LDA gives trigonal Al3TlP4 [P3m1, No. 156] (remark: without LO-TO splitting) a highest zone-center phonon of 455 cm⁻¹.
SevenNet-0+D3(BJ) (machine-learned potential) predicts that AuBS2 [I-42d] (remark: without LO-TO splitting) has a highest zone-center phonon of 547 cm⁻¹.